We ran PET-OMat-S (machine-learned potential) on AlGa3As2N2 in Fmm2 and found that its energy of mixing ΔE_mix (reference states: Ga2AsN and Al2AsN, both in space group P-4m2) is -3.197 meV per atom. We ran DFT (r2SCAN) on AlGaAsN in Pmm2, No. 25 (remark: doubtful: it includes the strain energy of another functional's geometry) and found that its energy of mixing ΔE_mix (reference states: Ga2AsN and Al2AsN, both in space group P-4m2) is -7.861 meV per atom.